Simulation summary

Crystal & Space group & Case & Functional & Remark & Result \\
\hline
decomposition of chemisorbed or physisorbed CH$_{3}$C(O)CHC(CH$_{2}$)O to surface-bound CH$_{3}$CCHC(CH$_{2}$)O and O on Ni/Si-terminated NiSi(111) & - & - & RPBE//rev-vdW-DF2 & not checked against measurements & reaction energy at infinite separation of the adsorbed species -0.58 eV \\
amorphous In-Ga-Zn-O (In:Ga:Zn = 1:1:2) & - & O atom (bonded to 2 In and 2 Zn; 3.12 Å from the defect) at an O vacancy (charge +2; the missing O was bonded to 2 In and 2 Zn; nearest metals Zn at 2.0 Å, In at 2.4 Å, In at 2.4 Å, Zn at 3.0 Å and Ga at 3.4 Å) & r2SCAN meta-GGA & not checked against measurements; a learned potential made the glass; includes a lasting rearrangement of the glass; without the cell's charged background, about 0.2 eV higher per unit of positive charge; with the core hole its sign may differ & initial-state ΔBE(O 1s) vs. the O mean in the defect-free film 0.18 eV; defect-induced initial-state shift in the O 1s binding energy of the same atom 0.11 eV \\
HF-induced Si–O bond scission in Si(CH$_{3}$)(OH)$_{2}$–OSiH$_{3}$ (low-k OSG cluster model) in water & - & explicit solvation by 3 further H2O, 1 mol dm⁻³ etchant, by an associative mechanism & PBE0-D3(BJ)/SMD//B3LYP-D4 & this method missed its lab check; the change with temperature is unreliable & log10 of the per-bond transition state theory rate in s⁻¹ at 80 °C in 1 M etchant 0.4 \\
H_i in low-density a-InGaZnO$_{4}$ (ρ = 5.53 g/cm³) & - & number of atoms: 168, sample index: 1, Fermi level: CBM, reference: ½H$_{2}$ & r2SCAN meta-GGA & a learned potential made the glass; not checked against measurements; includes a lasting rearrangement of the glass & formation energy of a hydroxyl with two nearby trapped electrons at the most stable site in charge state -1 0.07 eV \\
a free-standing (011) film of 8 cation layers cut from polar orthorhombic (Pca21) ZrO2 & - & polar axis c, with 3 × (O added as a peroxide) on each face per 38 Å² cell & PBEsol on r2SCAN+rVV10 geometries & not checked against measurements; includes the effect of the field from its faces' net charge & surface excess energy per unit area relative to the parent crystal and gaseous O$_{2}$ at 0 K, averaged over both sides 1.952 J/m^2; E − E$_{ref}$ (ref.: bulk monoclinic P21/c with isolated O$_{2}$ at 0 K) 628.6 meV per cation \\
cleavage of the Si–O bond by H$_{3}$PO$_{4}$ in water for the Si(OSiH$_{3}$)(OH)F-OSiH$_{3}$ cluster model of SiO$_{2}$ & - & explicit solvation by 3 further H2O, 1 mol dm⁻³ etchant, by an associative mechanism & ωB97M-V/C-PCM//B3LYP-D4 & this method missed its lab check & Gibbs free energy barrier at 25 °C (largest rise from the reactants or any preceding minimum) 58.7 kJ mol⁻¹; log10 of the per-bond transition state theory rate in s⁻¹ at 25 °C in 1 M etchant 2.5 \\
[Ga(CH$_{5}$N)(H$_{2}$O)$_{5}$]3+ cation in aqueous media & - & octahedral, singlet, ligand bound by 1 amine N; ligand, in any protonation state: methylamine & B3LYP-D4/C-PCM with 12 explicit outer waters & - & avg. d(Ga–N_amine) 2.052 Å; mean Ga–O(water) bond distance 2.010 Å; number of H-bonds donated by the solute to the outer waters 11; total number of HBs accepted from the outer solvating waters 1 \\
Si(110) surface with all other sites capped by H & - & band of the rock of SiH3 bonded to Si (2 modes per cell) at the reacting site after the step Si2H6(g) → Si2H5* + H* (at two bonded surface atoms (bare Si and bare Si)), supercell cross-section 1.3 nm² & DFT (PBEsol) & not checked against measurements; the product may have lower forms; rough, from few k-points & in-plane IR intensity per cell (x + y) 35 km/mol \\
conversion of H$_{2}$O and In(OH)$_{2}$(AsH$_{2}$)(H$_{2}$O) to AsH$_{3}$ and In(OH)$_{3}$(H$_{2}$O) in an aqueous medium & - & un-ionized molecules at 1 M in pure water, without explicit solvation & LC-ωPBE-D3(BJ)/SMD//B3LYP-D4 & checked against only a few measurements & Gibbs free energy of reaction at 25 °C 35.0 kJ mol⁻¹ \\
Zr(OH)$_{3}$ → Zr(OH)$_{2}$ + OH (gas phase) & - & - & PBE0-D3(BJ)//ωB97X-D3(BJ) & not checked against measurements; a ground state's spin is unsure & bond dissociation energy (BDE) at 0 K 5.55 eV \\
gas-phase dissociative electron attachment e⁻ + Ni(C2Me2)(CO)2 → Ni(C2Me2)(CO)⁻ + CO & - & C2Me2: 2-butyne & PBE0-D3(BJ)//ωB97X-D3(BJ) & not checked against measurements; the double hybrid and the other functionals disagree & 0 K thermochemical threshold energy 1.14 eV \\
the gas-phase dissociative electron attachment e⁻ + Ir(NH2)3 → Ir(NH2)2 + NH2⁻ & - & - & PBE0-D3(BJ)//ωB97X-D3(BJ) & not checked against measurements; includes a large, rough spin-orbit shift & 0 K thermochemical threshold energy 2.89 eV \\
formation of MoO(NH$_{2}$)Cl$_{3}$* and H* from MoO(NH$_{3}$)Cl$_{3}$* on the Mo/N-terminated β-Mo$_{2}$N(001) slab & - & - & harmonic transition-state theory on RPBE//rev-vdW-DF2 & - & base-10 logarithm of the forward reaction rate constant in s⁻¹ at 200 °C -1.3; base-10 logarithm of the forward reaction rate constant in s⁻¹ at 300 °C 1.1; base-10 logarithm of the forward reaction rate constant in s⁻¹ at 400 °C 2.8; common logarithm of the rate constant of the back reaction in s⁻¹ per site, at 300 °C and unit coverages -0.5 \\
CO adsorbed on hydroxylated α-quartz SiO$_{2}$(0001) with 9.7 geminal OH groups per nm² & - & associative (non-dissociative) adsorption at 0.70 nm⁻² & HSE06-D3//r2SCAN+rVV10 & the same calculation in r2SCAN+rVV10 missed its lab check & ΔE$_{ads}$ (negative means binding) -0.16 eV \\
cubic CoSi$_{2}$ (cobalt disilicide) & Fm-3m & Co-site P & RPBE & not checked against measurements & E$_{f}$ − E$_{f}$,min for P sites, Co-rich limit bounded by zero native defect formation energy 0.97 eV; E$_{f}$ − E$_{f}$,min for P sites, Si-rich limit bounded by zero native defect formation energy 0.00 eV; ΔE$_{f}$ relative to the most stable P site (midpoint chemical potentials) 0.29 eV \\
H-covered Si(001)-2×1, with one P atom just under the site & - & reaction Si3H8(g) + H* → SiH3* + Si2H6(g) (exchange with a surface group; the molecule's Si atom gives one of its own H atoms to the leaving group, and takes the surface's) at a surface Si atom, 2.36 nm² cell & transition-state theory on HSE06-D3(BJ)//r2SCAN+rVV10 & not checked against measurements; its electronic state is in doubt; other bonds change too & log10 of the rate coefficient in s⁻¹ for crossing the barrier out of the adsorbed state at 800 °C 6.0; log10 of the rate coefficient in s⁻¹ for crossing the barrier out of the adsorbed state at 1000 °C 7.3 \\